Computed values

Calculations on LiGa2BrCl6 [C2] with r2SCAN+rVV10 yield a crystal density of 2.64 g/cm^3, an energy above the convex hull of competing phases of 18 meV atom⁻¹ and a cohesive energy (E_coh) of 3.17 eV atom⁻¹. With DFT (PBE), we obtain for YO (yttrium monoxide) [R-3m, no. 166] a crystal density of 4.44 g/cm^3, an energy above the convex hull of competing phases of 112 meV atom⁻¹, a cohesive energy (E_coh) of 6.52 eV atom⁻¹ and a Fermi-level density of states of 0.34 per eV per atom. Calculations on Ag2STeTl2 [P21/m, no. 11] with r2SCAN+rVV10 yield a crystal density of 8.75 g/cm^3, an energy above the convex hull of competing phases of 11 meV atom⁻¹ and a cohesive energy (E_coh) of 3.02 eV atom⁻¹. Calculations on Ni2Zn3Zr [P6/mmm, no. 191] with r2SCAN meta-GGA yield a crystal density of 7.89 g/cm^3, a cohesive energy (E_coh) of 3.52 eV atom⁻¹ and a Fermi-level density of states of 0.89 per eV per atom. Calculations on CaCsF7Zr [Cmcm, no. 63] with r2SCAN meta-GGA yield a crystal density of 3.89 g/cm^3, an energy above the convex hull of competing phases of -4 meV atom⁻¹ and a cohesive energy (E_coh) of 5.43 eV atom⁻¹. Calculations on Ca3Ti2Ir2O12 [Pm] with r2SCAN+rVV10 yield a crystal density of 6.01 g/cm^3 and a cohesive energy (E_coh) of 5.93 eV atom⁻¹. With r2SCAN meta-GGA, we obtain for U2VN4 [I4/mmm] a crystal density of 11.20 g/cm^3, an energy above the convex hull of competing phases of 131 meV atom⁻¹, a cohesive energy (E_coh) of 6.41 eV atom⁻¹ and a Fermi-level density of states of 0.69 per eV per atom. Calculations on CoFe3KO7 [P3, no. 143] with PBE+U yield a crystal density of 3.89 g/cm^3. Calculations on N2Nb3 [P63/mmc, no. 194] (without spin polarization) with r2SCAN meta-GGA yield a crystal density of 8.21 g/cm^3, a cohesive energy (E_coh) of 6.78 eV atom⁻¹ and a Fermi-level density of states of 0.567 per eV per atom. With DFT (PBE), we obtain for MgHfO3 (magnesium hafnate) [Pnma, no. 62] a crystal density of 7.20 g/cm^3, an energy above the convex hull of competing phases of 87 meV atom⁻¹ and a cohesive energy (E_coh) of 6.52 eV atom⁻¹. Calculations on CsH7 [P213, no. 198] with r2SCAN meta-GGA yield a crystal density of 1.75 g/cm^3, an energy above the convex hull of competing phases of 25 meV atom⁻¹ and a cohesive energy (E_coh) of 2.17 eV atom⁻¹. With DFT (PBE), we obtain for BaMn2O5Y [P4/mmm, no. 123] a crystal density of 5.91 g/cm^3, an energy above the convex hull of competing phases of 22 meV atom⁻¹, a cohesive energy (E_coh) of 5.70 eV atom⁻¹ and a Fermi-level density of states of 0.09 per eV per atom. Calculations on Mg2Ni12P7 [P-6] with r2SCAN meta-GGA yield a crystal density of 6.52 g/cm^3, an energy above the convex hull of competing phases of -4 meV atom⁻¹, a cohesive energy (E_coh) of 4.53 eV atom⁻¹ and a Fermi-level density of states of 0.64 per eV per atom. With r2SCAN meta-GGA, we obtain for O4RaW [P4/nbm, no. 125] (without spin polarization) a crystal density of 7.28 g/cm^3 and a cohesive energy (E_coh) of 6.25 eV atom⁻¹. With r2SCAN+rVV10, we obtain for RbAgZrTe3 [P21/m] a crystal density of 5.75 g/cm^3, an energy above the convex hull of competing phases of -45 meV atom⁻¹ and a cohesive energy (E_coh) of 3.87 eV atom⁻¹. With r2SCAN meta-GGA, we obtain for Hg6Te7Tl2 [P42nm, no. 102] a crystal density of 7.58 g/cm^3, an energy above the convex hull of competing phases of 34 meV atom⁻¹ and a cohesive energy (E_coh) of 1.72 eV atom⁻¹. With r2SCAN+U, we obtain for fresnoite-type Cs2O8V3 a crystal density of 3.75 g/cm^3 and an energy above the convex hull of competing phases of -8 meV atom⁻¹. With DFT (PBE), we obtain for As2Ca2Y [P-3m1, no. 164] a crystal density of 3.36 g/cm^3, an energy above the convex hull of competing phases of 96 meV atom⁻¹, a cohesive energy (E_coh) of 3.91 eV atom⁻¹ and a Fermi-level density of states of 0.41 per eV per atom. Calculations on LiLu5Se8 [P-1, no. 2] with r2SCAN+rVV10 yield a crystal density of 7.12 g/cm^3 and a cohesive energy (E_coh) of 5.31 eV atom⁻¹. Calculations on P4S4Te [P21, no. 4] with r2SCAN+D4 yield a crystal density of 2.60 g/cm^3. Calculations on B2Be2O5 [C2/c, no. 15] with DFT (PBE) yield a crystal density of 2.21 g/cm^3, an energy above the convex hull of competing phases of 19 meV atom⁻¹ and a cohesive energy (E_coh) of 6.47 eV atom⁻¹. With r2SCAN+rVV10, we obtain for NaV2O2F5 [I4/mmm] a crystal density of 3.64 g/cm^3, an energy above the convex hull of competing phases of 63 meV atom⁻¹ and a cohesive energy (E_coh) of 5.10 eV atom⁻¹. With r2SCAN+U, we obtain for Mg2MnO4 [Cmmm, no. 65] a crystal density of 3.86 g/cm^3. Measurements on Mg2MnO4 (Fd-3m) find a density of 3630 kg/m³. Calculations on CuO5Pb4 [P21/m, no. 11] with r2SCAN meta-GGA yield a crystal density of 7.72 g/cm^3 and a cohesive energy (E_coh) of 4.05 eV atom⁻¹.